Computed values

| Compound | Symmetry | Method | Remark | Formation energy per atom [eV/atom] |
|---|---|---|---|---|
| Ru2SiO | P-6m2 | r²SCAN+rVV10 | doubtful: it includes the strain energy of another functional's geometry | -0.3 |